First-principles data

We ran HSE06 on TaVMo (P4/nmm) and found that its calculated energy band gap is 0.00 eV.

When YRhZn$_3$Cd (R3m) is calculated with PBEsol, the V/N is 16.4 Å³ per atom.

We ran SOGGA on the (101) surface of Sc5Ru4Au (P4/mmm) (9.4 Å film) (remark: doubtful: it includes the strain energy of another functional's geometry) and found that its surface energy γ is 2.39 J m-2.

We ran HISS on Hf$_2$NbAg (P4/mmm) and found that its calculated energy band gap is 0.00 eV.

When a neutral vacancy on the Ga sublattice (10-fold site) in SrAg$_3$Ga$_9$ (P$\bar{1}$) (26-atom supercell) is calculated with r2SCAN, the mean density of states in a window of roughly ±0.4 eV centred on E$_F$ is 0.308 states/eV per atom.

When Cd$_4$HgSe$_2$Te$_3$ (R3m) is calculated with r2SCAN, the CBM effective mass is 0.05 m₀.

When WIr(110) surface (P4/mmm) (slab thickness = 9.7 Å) is calculated with HSE06, the mean density of states in a window of roughly ±0.2 eV centred on E$_F$ is 0.592 states/eV per atom.

We ran r2SCAN on iron tetraboride (FeB$_4$) (Pnnm) and found that its mean density of states in a window of roughly ±0.2 eV centred on E$_F$ is 0.344 states/eV per atom.

When Mg6Ga2N (Fm-3m) is calculated with MS-PBEl, the mean density of states in a window of roughly ±0.2 eV centred on E$_F$ is 0.427 states/eV per atom.

When a neutral vacancy on the Cl sublattice in Rb$_2$OsF$_2$Cl$_4$ (C2/m) (relative to the pure elements, supercell of 36 atoms) is calculated with r2SCAN (remark: doubtful: the run may have ended in a false, metastable or unconverged electronic or spin state), the ΔE$_f$ is 3.14 eV.

When RbK2I3 (Immm, orthorhombic) is calculated with r2SCAN, the harmonic average of the effective mass of holes over crystal directions is 1.150 m₀.

We ran PBEsol on a (001)-cut slab of RbNaMgO$_2$ (thickness t ≈ 9 Å (ordered-cell indices), K substitution at the outermost Rb sites) and found that its average nearest-neighbour interatomic distance is 2.140 Å, its thickness between the outermost atoms is 7.835 Å and its distance from a substituted site to the nearest host atom in the film is 2.575 Å.

We ran mTASK on MgZrAl(10$\bar{1}$0) surface (P$\bar{6}$2m) (slab thickness = 6.8 Å) and found that its work function Φ is 3.50 eV.

When WZnAl$_2$(100) surface (I$\bar{4}$m2) (slab thickness = 5.5 Å) is calculated with PBEsol, the mean density of states in a window of roughly ±0.2 eV centred on E$_F$ is 0.875 states/eV per atom.

When Mo replacing Sn in alpha-tin(II) oxide (P4/nmm) (1 in every 16 substituted) is calculated with r2SCAN+rVV10, the ΔE$_{sub}$ is 2.05 eV.

When a neutral In vacancy (next to 9 Ag and 3 In) in Ag5In4 (P-1) (36-atom cell, In-rich) is calculated with PET-OMAD-S (machine-learned potential) (remark: doubtful), the ΔE$_f$ is 0.59 eV.

We ran r2SCAN on Rh replacing Ti in C11b Ti$_2$Pd (1 in every 18 substituted) and found that its a is 3.103 Å, its c is 9.875 Å, its avg. dopant–NN distance (14 neighbors) is 2.957 Å and its atomic volume change ΔΩ/Ω$_0$ is -0.479 %.

We ran r2SCAN+rVV10 on Y$_3$Ag$_2$Al (P4/mmm) and found that its mean density of states in a window of roughly ±0.4 eV centred on E$_F$ is 0.612 states/eV per atom.

When Zr replacing Ta in Ti$_3$TaIn$_2$C$_2$ (P3m1) (1 in every 4 substituted) is calculated with PBEsol, the ΔE$_{sub}$ is -0.28 eV.

We ran PET-OMat-S (machine-learned potential) on Sc$_2$MoMn(110) surface (P4mm) (slab thickness = 8.5 Å) and found that its surface energy γ is 1.35 J m-2.

We ran PBEsol+D3(BJ) on In2Ga2SSe3 (P3m1) (remark: doubtful: it includes the strain energy of another functional's geometry) and found that its ΔE$_f$ is -0.46 eV atom⁻¹.

We ran HISS on MgScZr(001) surface (P4/nmm) (slab thickness = 13.4 Å) and found that its work function Φ is 3.09 eV.

When a neutral vacancy on the P sublattice (8-fold site) in Ba$_2$MgP$_2$ (Cmc2$_1$) (relative to the pure elements, supercell of 30 atoms) is calculated with r2SCAN+D3(BJ)-ATM, the ΔE$_f$ is 3.85 eV.

We ran SevenNet-l3i5 (machine-learned potential) on MgCdSSe (Pm) and found that its ΔE$_f$ is -0.97 eV atom⁻¹.